DFT results

When ZnGeN2 (P2_1/c) is calculated with GGA-PBEsol, the shortest interatomic distance involving Zn is 1.978 Å.